With LAK, we obtain for a (100)-oriented slab of BaHCl (approx. thickness 9 Å, Pb instead of the outermost Ba) a conduction band minimum below the vacuum level of 2.5 eV.